Computed values

Task: estimate the Boltzmann equation in r2SCAN, with Cd's mass set to 300 result for CdIn4Sb4Se (space group R3m) (temperature: 300, mass of: Cd, mass: 300.0) (remark: without scattering by electrons).
Answer: κl,b (300 K, BTE, r2SCAN, mass substitution on one element) 4.82 W m⁻¹ K⁻¹ and κph ∥ c (300 K, phonon BTE, DFT-r2SCAN, modified mass for one element) 2.39 W m⁻¹ K⁻¹

Q: What does Boltzmann equation in r2SCAN, with P's mass set to 204.4 give for zinc blende thallium phosphide (temperature: 300, mass of: P, mass: 204.4) (remark: without scattering by electrons; metallic, and in good metals electrons carry most of the heat; the lattice part leaves out scattering by electrons, so may be too high)?
A: The κl,b (300 K, BTE, r2SCAN, mass substitution on one element) is 9.48 W m⁻¹ K⁻¹ and the κph ∥ c (300 K, phonon BTE, DFT-r2SCAN, modified mass for one element) is 9.48 W m⁻¹ K⁻¹.

Q: What does Boltzmann equation in r2SCAN, with Zr's mass set to 178.5 give for SrZrP2 (space group R-3m) (temperature: 300, grain: 20, mass of: Zr, mass: 178.5) (remark: without scattering by electrons; metallic, and in good metals electrons carry most of the heat; the lattice part leaves out scattering by electrons, so may be too high)?
A: The κl,b (300 K, BTE, r2SCAN, mass substitution on one element) is 7.05 W m⁻¹ K⁻¹, the κph ∥ c (300 K, phonon BTE, DFT-r2SCAN, modified mass for one element) is 5.25 W m⁻¹ K⁻¹ and the κl,avg (T = 300 K, grain size 20 nm, BTE/r2SCAN, mass of one species altered) is 2.83 W m⁻¹ K⁻¹.

Task: estimate the Boltzmann equation in r2SCAN, with Pt's mass set to 106.4 result for fluorite-type PtGa2 (space group No. 225) (temperature: 300, mass of: Pt, mass: 106.4) (remark: without scattering by electrons; metallic, and in good metals electrons carry most of the heat; the lattice part leaves out scattering by electrons, so may be too high).
Answer: κl,b (300 K, BTE, r2SCAN, mass substitution on one element) 4.91 W m⁻¹ K⁻¹ and κph ∥ c (300 K, phonon BTE, DFT-r2SCAN, modified mass for one element) 4.91 W m⁻¹ K⁻¹

Task: estimate the Boltzmann equation in r2SCAN, with Ba's mass set to 300 result for Ba3Ir2O9 (space group R-3c) (temperature: 300, mass of: Ba, mass: 300.0) (remark: without scattering by spins).
Answer: κl,b (300 K, BTE, r2SCAN, mass substitution on one element) 1.61 W m⁻¹ K⁻¹ and κph ∥ c (300 K, phonon BTE, DFT-r2SCAN, modified mass for one element) 1.46 W m⁻¹ K⁻¹

Q: What does Boltzmann equation in r2SCAN+rVV10, with Si's mass set to 72.6 give for CrSiS3 (space group No. 148) (temperature: 300, mass of: Si, mass: 72.6) (remark: without scattering by spins)?
A: The κl,b (300 K, BTE, r2SCAN, mass substitution on one element) is 36.33 W m⁻¹ K⁻¹ and the κph ∥ c (300 K, phonon BTE, DFT-r2SCAN, modified mass for one element) is 2.78 W m⁻¹ K⁻¹.

Q: What does Boltzmann equation in r2SCAN, with Sm's mass set to 24 give for SmCrB4 (space group No. 55) (temperature: 300, mass of: Sm, mass: 24.0) (remark: without scattering by electrons or spins; metallic, and in good metals electrons carry most of the heat; the lattice part leaves out scattering by electrons, so may be too high)?
A: The κl,b (300 K, BTE, r2SCAN, mass substitution on one element) is 34.16 W m⁻¹ K⁻¹ and the κph ∥ c (300 K, phonon BTE, DFT-r2SCAN, modified mass for one element) is 52.53 W m⁻¹ K⁻¹.

Task: estimate the Boltzmann equation in r2SCAN, with Ta's mass set to 92.9 result for Ba3Ta4O12 (space group No. 229) (temperature: 300, mass of: Ta, mass: 92.9) (remark: without scattering by electrons; metallic, and in good metals electrons carry most of the heat; the lattice part leaves out scattering by electrons, so may be too high).
Answer: κl,b (300 K, BTE, r2SCAN, mass substitution on one element) 12.12 W m⁻¹ K⁻¹ and κph ∥ c (300 K, phonon BTE, DFT-r2SCAN, modified mass for one element) 12.12 W m⁻¹ K⁻¹

Q: What does Boltzmann equation in r2SCAN+rVV10, with Se's mass set to 197 give for beta-AuSe (space group C2/m) (temperature: 300, mass of: Se, mass: 197.0) (remark: without scattering by electrons)?
A: The κl,b (300 K, BTE, r2SCAN, mass substitution on one element) is 9.93 W m⁻¹ K⁻¹ and the κph ∥ c (300 K, phonon BTE, DFT-r2SCAN, modified mass for one element) is 4.44 W m⁻¹ K⁻¹.

Task: estimate the Boltzmann equation in r2SCAN, with Eu's mass set to 24 result for EuIr4In2Ge4 (space group No. 121) (temperature: 300, mass of: Eu, mass: 24.0) (remark: without scattering by electrons or spins).
Answer: κl,b (300 K, BTE, r2SCAN, mass substitution on one element) 3.78 W m⁻¹ K⁻¹ and κph ∥ c (300 K, phonon BTE, DFT-r2SCAN, modified mass for one element) 4.60 W m⁻¹ K⁻¹

Task: estimate the Boltzmann equation in r2SCAN, with S's mass set to 43.1 result for palladium(II) sulfide (space group No. 131) (temperature: 300, mass of: S, mass: 43.1) (remark: without scattering by electrons).
Answer: κl,b (300 K, BTE, r2SCAN, mass substitution on one element) 40.90 W m⁻¹ K⁻¹ and κph ∥ c (300 K, phonon BTE, DFT-r2SCAN, modified mass for one element) 30.94 W m⁻¹ K⁻¹

Q: What does Boltzmann equation in r2SCAN, with Ca's mass set to 137.3 give for Ca4RuO6 (space group No. 167) (temperature: 300, mass of: Ca, mass: 137.3) (remark: without scattering by spins)?
A: The κl,b (300 K, BTE, r2SCAN, mass substitution on one element) is 3.31 W m⁻¹ K⁻¹ and the κph ∥ c (300 K, phonon BTE, DFT-r2SCAN, modified mass for one element) is 4.78 W m⁻¹ K⁻¹.

Task: estimate the Boltzmann equation in r2SCAN, with O's mass set to 21.9 result for Mg2VO3 (space group No. 164) (temperature: 300, mass of: O, mass: 21.9) (remark: without scattering by spins).
Answer: κl,b (300 K, BTE, r2SCAN, mass substitution on one element) 40.87 W m⁻¹ K⁻¹ and κph ∥ c (300 K, phonon BTE, DFT-r2SCAN, modified mass for one element) 28.28 W m⁻¹ K⁻¹

Task: estimate the Boltzmann equation in r2SCAN+rVV10, with S's mass set to 79 result for TaNbW2S8 (space group No. 25) (temperature: 300, mass of: S, mass: 79.0) (remark: without scattering by electrons; metallic, and in good metals electrons carry most of the heat; the lattice part leaves out scattering by electrons, so may be too high).
Answer: κl,b (300 K, BTE, r2SCAN, mass substitution on one element) 1.82 W m⁻¹ K⁻¹ and κph ∥ c (300 K, phonon BTE, DFT-r2SCAN, modified mass for one element) 35.61 W m⁻¹ K⁻¹